DFT results

MgZnNiTi3O9 in P3 was studied in r2SCAN+U, where its elastic stiffness C15 equals -0.6 GPa. Within r2SCAN+rVV10, BaNiBi2 in Cmcm is found to have an elastic stiffness C44 of 21.7 GPa, an elastic stiffness C55 of 27.3 GPa and an elastic stiffness C66 of 27.7 GPa. Within r2SCAN, YScSn in I4/mmm, #139 is found to have an elastic stiffness C11 of 109 GPa, an elastic stiffness C12 of 46.9 GPa, an elastic stiffness C13 of 37.3 GPa, an elastic stiffness C33 of 156 GPa, an elastic stiffness C44 of 37.8 GPa and an elastic stiffness C66 of 56.8 GPa. Ge2AsTe6 in C2/c was studied in r2SCAN+rVV10, where its elastic stiffness C44 equals 9.6 GPa, its elastic stiffness C55 equals 12.8 GPa, its elastic stiffness C66 equals 24.4 GPa, its elastic stiffness C15 equals 11.7 GPa, its elastic stiffness C25 equals -0.6 GPa and its elastic stiffness C35 equals -2.4 GPa. Ta₂ZnGa₂Al₃ in P4̄m2, #115 was studied in r2SCAN, where its elastic stiffness C11 equals 252 GPa, its elastic stiffness C12 equals 117 GPa, its elastic stiffness C13 equals 65.4 GPa, its elastic stiffness C33 equals 273 GPa, its elastic stiffness C44 equals 109 GPa and its elastic stiffness C66 equals 146 GPa. LaFeO₂(O₂) in P1̄, #2 was studied in r2SCAN+U, where its elastic stiffness C45 equals -15.4 GPa, its elastic stiffness C46 equals 8.5 GPa and its elastic stiffness C56 equals -6.8 GPa. MnGaF₅ in C2/c, #15 was studied in r2SCAN+U, where its elastic stiffness C46 equals -2.9 GPa. Within r2SCAN, ScPt₅As in P4/mmm, #123 is found to have an elastic stiffness C11 of 294 GPa, an elastic stiffness C12 of 175 GPa, an elastic stiffness C13 of 160 GPa, an elastic stiffness C33 of 285 GPa, an elastic stiffness C44 of 74.7 GPa and an elastic stiffness C66 of 109 GPa. Within r2SCAN+U, V2P3O10 in P21/m is found to have an elastic stiffness C11 of 189 GPa, an elastic stiffness C12 of 78.6 GPa, an elastic stiffness C13 of 97.2 GPa, an elastic stiffness C22 of 193 GPa, an elastic stiffness C23 of 62.4 GPa and an elastic stiffness C33 of 276 GPa. CoNbTe₅ in Cmcm, #63 was studied in r2SCAN+rVV10, where its elastic stiffness C44 equals 7.1 GPa, its elastic stiffness C55 equals 40.8 GPa and its elastic stiffness C66 equals 10.9 GPa. Within r2SCAN, SmZn₁₂ in I4/mmm, #139 is found to have an elastic stiffness C11 of 201 GPa, an elastic stiffness C12 of 32.6 GPa, an elastic stiffness C13 of 58.4 GPa, an elastic stiffness C33 of 149 GPa, an elastic stiffness C44 of 62.9 GPa and an elastic stiffness C66 of 52.3 GPa. Within r2SCAN, YPd₂Zn₂ in P2₁/m, #11 is found to have an elastic stiffness C11 of 169 GPa, an elastic stiffness C12 of 76.0 GPa, an elastic stiffness C13 of 82.5 GPa, an elastic stiffness C22 of 167 GPa, an elastic stiffness C23 of 66.3 GPa and an elastic stiffness C33 of 99.3 GPa.